DFT results

We ran HISS on the (0001) surface of MgGa2 [P63/mmc] (3.4 Å film) (remark: doubtful: it includes the strain energy of another functional's geometry) and found that its surface energy is 1.6 J/m2.

When the (11-20) facet of Sc4GaC2Sb [P-6m2] (8.3 Å thick layer) is calculated with DFT-r2SCAN, the surface energy is 1.4 J/m2.

When the (1 0 0) facet of MgLaAgSi2 [I-4m2] (8.5 Å thick layer) is calculated with r²SCAN+SOC, the surface energy is 1.3 J/m2.

When the (0 1 0) facet of MgCdZnTe3 [Cm] (4.5 Å thick layer) is calculated with DFT-r2SCAN, the surface energy is 0.3 J/m2.

When the (11-20) facet of CdGeTeO6 [P312] (7.6 Å thick layer) is calculated with MACE-MPA-0 (machine-learned potential), the surface energy is 1.1 J/m2.

When the (0 1 0) facet of Ba3SiI2 [Fddd] (6.9 Å thick layer) is calculated with r²SCAN+rVV10+SOC (remark: doubtful: it includes the strain energy of another functional's geometry), the surface energy is 0.4 J/m2.

When the (11-20) facet of RuIrNi2Al4 [R-3m] (8.3 Å thick layer) is calculated with DFT-r2SCAN, the surface energy is 1.8 J/m2.

We ran PET-OMAD-S (machine-learned potential) on the (10-10) facet of Ca2RuGa3 [P63/mmc] (9.5 Å thick layer) and found that its surface energy is 0.8 J/m2.

We ran DFT-PBEsol on the (101) surface of Ti2Co2Pd [P4/mbm] (5.3 Å film) and found that its surface energy is 2.3 J/m2.

When the (10-10) facet of RhGe4 [P3121] (14.3 Å thick layer) is calculated with optPBE-vdW (remark: doubtful: it includes the strain energy of another functional's geometry), the surface energy is 1.0 J/m2.

When the (11-20) facet of NaGdSe2 [R-3m] (6.2 Å thick layer) is calculated with DFT-HSE06 (remark: doubtful: it includes the strain energy of another functional's geometry), the surface energy is 0.8 J/m2.

When the (0001) surface of Fe2Ir3 [R-3m] (10.6 Å film) is calculated with DFT-PBEsol, the surface energy is 2.1 J/m2.

When the (1 0 0) facet of Hg3SSe2 [Cmc21] (19.2 Å thick layer) is calculated with N12-SX (remark: doubtful: it includes the strain energy of another functional's geometry), the surface energy is 0.1 J/m2.

We ran N12 on the (010) surface of MnCoAlB2 [Amm2] (10.1 Å film) (remark: doubtful: it includes the strain energy of another functional's geometry) and found that its surface energy is 3.5 J/m2.

We ran PET-MAD-S 1.6 (machine-learned potential) on the (1 0 0) facet of PdPtGe [I-4m2] (6.0 Å thick layer) and found that its surface energy is 1.4 J/m2.

When the (1 1 0) facet of LiGaSi [F-43m] (10.3 Å thick layer) is calculated with DFT (LDA), the surface energy is 1.2 J/m2.